Computed values

| Compound | Case | Theory | Mean NN distance [angstrom] | out-of-plane distance between the outermost atoms [angstrom] | Shortest Hf–neighbor distance in the first coordination shell [angstrom] | Longest center-to-vertex distance in the Hf coordination polyhedron [angstrom] |
|---|---|---|---|---|---|---|
| ordered Hf0.75Zr0.25Se1.75Te0.25 | nanosheet, under an in-plane biaxial strain of +4.8% | PBEsol | 2.701 | 3.298 | 2.672 | 2.919 |